DFT results

Task: estimate the r²SCAN result for diffusion of the pair of substitutional Al and a vacancy on Si sites along the (131) twin boundary in C54 TiSi2 (with a the shortest axis and c the longest) (remark: not checked against measurements).
Answer: defect segregation energy with respect to bulk TiSi₂ (negative = bound) -1.48 eV